First-principles data

Within DFT-HSE06, InCs₂Cl₅ (P4/mmm) ([100] axis strained uniaxially by -1%) is found to have a cell parameter along the c axis of 5.215 Å, a ρ of 3.127 g cm⁻³, a mean nearest-neighbor separation of 2.814 Å, a minimum first-shell coordination distance d_min of In of 2.487 Å, a maximum distance from In to its first-shell neighbors of 2.607 Å and a mean transverse strain ε_trans of 0.104 %. Within optB88-vdW, In4BP2Sb3 (C2) (remark: doubtful: it includes the strain energy of another functional's geometry) is found to have a formation enthalpy of 0.3 eV atom⁻¹. NiInLi₂F₈ (Cmmm) (pressure: 6 GPa) was studied in DFT-r2SCAN (remark: doubtful), where its electron effective mass equals 3.00 m0. Within DFT-PBEsol, IrTi (Pmma) is found to have a formation enthalpy of -0.8 eV atom⁻¹. Within WC, AlZnSbSe (R3m) is found to have an incompressibility of 54 GPa. Within DFT-r2SCAN, Ti3Re8Al (P3m1) (on the lattice of Ti3Mn8Al) is found to have a calculated electronic band gap of 0.0 eV. Within r2SCAN+rVV10, CoNi₆Si₇ (P4/mmm) (biaxial ε_∥ = -1%, (100) plane) is found to have a calculated electronic band gap of 0.0 eV. Within PET-OMat-S (machine-learned potential), Y₃MgLi₂S₆ (C2/m) (remark: without LO-TO splitting) is found to have a highest Γ-point phonon frequency of 293 cm^-1.